Calculated properties

Crystal, Symmetry, Method, Remark, Hole mass (harmonic mean over directions) [m_e]
NaCdP, P63/mmc, DFT-PBEsol, doubtful: the gap is so narrow that the bands may be inverted, 0.067
Mg2ZrS3O, Cm, DFT (LDA), -, 0.566
Pb5SnTe6, C2/m, DFT-r2SCAN, -, 0.115
KBiF4, P4/mmm, M11-L, -, 2.345